Calculated properties

According to transition-state theory on PBEsol with r²SCAN+rVV10's prefactor, a single Si adatom on Mo(211) (remark: the same calculation in r2SCAN+rVV10 missed its lab check on barriers) has an adatom hop rate per path along the second-easiest diffusion direction at 25 °C of 1.6e-21 s⁻¹, an adatom hop rate per path along the second-easiest diffusion direction at 100 °C of 8.4e-15 s⁻¹, an adatom hop rate per path along the second-easiest diffusion direction at 250 °C of 3.9e-07 s⁻¹ and an adatom hop rate per path along the second-easiest diffusion direction at 400 °C of 0.0070 s⁻¹.
At the transition-state theory on HSE06//r²SCAN+rVV10 with r²SCAN+rVV10's prefactor level, a single In adatom on Si(100)-(2×1), with one OH and one H on each dimer, and every OH on the same side of the row (remark: the same calculation in r2SCAN+rVV10 missed its lab check on barriers; may depend on the cell and k-mesh) shows an adatom hop rate per path along the second-easiest diffusion direction at 25 °C of 99 s⁻¹, an adatom hop rate per path along the second-easiest diffusion direction at 100 °C of 11000 s⁻¹, an adatom hop rate per path along the second-easiest diffusion direction at 250 °C of 2.2e+06 s⁻¹ and an adatom hop rate per path along the second-easiest diffusion direction at 400 °C of 4.1e+07 s⁻¹.
According to transition-state theory on r²SCAN+rVV10 with PBEsol's prefactor, a single O adatom on W(211) (remark: this method missed its lab check on barriers; the program warned about an electronic state; the slab's magnetism may be an artefact) has an adatom hop rate per path along the second-easiest diffusion direction at 25 °C of 1.2e-16 s⁻¹, an adatom hop rate per path along the second-easiest diffusion direction at 100 °C of 7.2e-11 s⁻¹, an adatom hop rate per path along the second-easiest diffusion direction at 250 °C of 0.00028 s⁻¹ and an adatom hop rate per path along the second-easiest diffusion direction at 400 °C of 1.3 s⁻¹.
At the transition-state theory on PBEsol level, a single In adatom on Rh(110) (remark: the same calculation in r2SCAN+rVV10 missed its lab check on barriers) shows an adatom hop rate per path along the second-easiest diffusion direction at 25 °C of 1.5e-06 s⁻¹, an adatom hop rate per path along the second-easiest diffusion direction at 100 °C of 0.0072 s⁻¹, an adatom hop rate per path along the second-easiest diffusion direction at 250 °C of 110 s⁻¹ and an adatom hop rate per path along the second-easiest diffusion direction at 400 °C of 24000 s⁻¹.
At the transition-state theory on rev-vdW-DF2 with r²SCAN+rVV10's prefactor level, a single Zn adatom on bare monoclinic HfO2(-111) (remark: the same calculation in r2SCAN+rVV10 missed its lab check on barriers; the search for paths was incomplete; only a scale, as the barrier is under 3 kT) shows an adatom hop rate per path along the second-easiest diffusion direction at 250 °C of 1.3e+12 s⁻¹ and an adatom hop rate per path along the second-easiest diffusion direction at 400 °C of 2.5e+12 s⁻¹.
According to transition-state theory on HSE06//r²SCAN+rVV10 with r²SCAN+rVV10's prefactor, a single Cl adatom on bare rutile TiO2(110) (remark: the same calculation in r2SCAN+rVV10 missed its lab check on barriers; it may desorb before it hops; the program warned about an electronic state; may depend on the cell and k-mesh; depends on the slab's thickness) has an adatom hop rate per path along the second-easiest diffusion direction at 25 °C of 430000 s⁻¹, an adatom hop rate per path along the second-easiest diffusion direction at 100 °C of 1e+07 s⁻¹, an adatom hop rate per path along the second-easiest diffusion direction at 250 °C of 3.6e+08 s⁻¹ and an adatom hop rate per path along the second-easiest diffusion direction at 400 °C of 2.6e+09 s⁻¹.
According to transition-state theory on RPBE with r²SCAN+rVV10's prefactor, an isolated Pb adatom on Cu(110) (remark: the same calculation in r2SCAN+rVV10 missed its lab check on barriers) has an adatom hop rate per path along the second-easiest diffusion direction at 25 °C of 0.0013 s⁻¹, an adatom hop rate per path along the second-easiest diffusion direction at 100 °C of 1.4 s⁻¹, an adatom hop rate per path along the second-easiest diffusion direction at 250 °C of 3900 s⁻¹ and an adatom hop rate per path along the second-easiest diffusion direction at 400 °C of 320000 s⁻¹.
At the transition-state theory on rev-vdW-DF2 with r²SCAN+rVV10's prefactor level, one adsorbed Y atom on the bare (10-10) surface of GaN (remark: the same calculation in r2SCAN+rVV10 missed its lab check on barriers; the adatom is metastable, as it's lower once it enters or rearranges the surface) shows an adatom hop rate per path along the second-easiest diffusion direction at 25 °C of 3.5e-38 s⁻¹, an adatom hop rate per path along the second-easiest diffusion direction at 100 °C of 4.6e-28 s⁻¹, an adatom hop rate per path along the second-easiest diffusion direction at 250 °C of 1.5e-16 s⁻¹ and an adatom hop rate per path along the second-easiest diffusion direction at 400 °C of 3.8e-10 s⁻¹.
At the transition-state theory on r²SCAN+rVV10 level, one adsorbed Fe atom on the bare (10-10) surface of AlN (remark: this method missed its lab check on barriers) shows an adatom hop rate per path along the second-easiest diffusion direction at 25 °C of 9.8e-11 s⁻¹, an adatom hop rate per path along the second-easiest diffusion direction at 100 °C of 3.7e-06 s⁻¹, an adatom hop rate per path along the second-easiest diffusion direction at 250 °C of 0.62 s⁻¹ and an adatom hop rate per path along the second-easiest diffusion direction at 400 °C of 490 s⁻¹.
At the transition-state theory on r²SCAN+rVV10 level, a single B adatom on Al(110) (remark: this method missed its lab check on barriers) shows an adatom hop rate per path along the second-easiest diffusion direction at 25 °C of 4e-06 s⁻¹, an adatom hop rate per path along the second-easiest diffusion direction at 100 °C of 0.020 s⁻¹, an adatom hop rate per path along the second-easiest diffusion direction at 250 °C of 340 s⁻¹ and an adatom hop rate per path along the second-easiest diffusion direction at 400 °C of 77000 s⁻¹.
According to transition-state theory on rev-vdW-DF2 with r²SCAN+rVV10's prefactor, one adsorbed Cl atom on the bare (110) surface of NiAl (remark: the same calculation in r2SCAN+rVV10 missed its lab check on barriers; only a scale, as the barrier is under 3 kT) has an adatom hop rate per path along the second-easiest diffusion direction at 250 °C of 2.9e+11 s⁻¹ and an adatom hop rate per path along the second-easiest diffusion direction at 400 °C of 5.1e+11 s⁻¹.
At the transition-state theory on RPBE with r²SCAN+rVV10's prefactor level, an isolated Pt adatom on Ag(110) (remark: the same calculation in r2SCAN+rVV10 missed its lab check on barriers; the adatom is metastable, as it's lower once it enters or rearranges the surface) shows an adatom hop rate per path along the second-easiest diffusion direction at 25 °C of 6.1e-15 s⁻¹, an adatom hop rate per path along the second-easiest diffusion direction at 100 °C of 1.3e-09 s⁻¹, an adatom hop rate per path along the second-easiest diffusion direction at 250 °C of 0.0015 s⁻¹ and an adatom hop rate per path along the second-easiest diffusion direction at 400 °C of 3.5 s⁻¹.
At the transition-state theory on rev-vdW-DF2 level, an isolated N adatom on siloxane-terminated α-quartz SiO2(0001) (remark: the same calculation in r2SCAN+rVV10 missed its lab check on barriers; the adatom is metastable, as it's lower once it enters or rearranges the surface; the prefactor is assumed, and may be tenfold off; only a scale, as the barrier is under 3 kT) shows an adatom hop rate per path along the second-easiest diffusion direction at 25 °C of 3.3e+12 s⁻¹, an adatom hop rate per path along the second-easiest diffusion direction at 100 °C of 4.7e+12 s⁻¹, an adatom hop rate per path along the second-easiest diffusion direction at 250 °C of 7.6e+12 s⁻¹ and an adatom hop rate per path along the second-easiest diffusion direction at 400 °C of 1.1e+13 s⁻¹.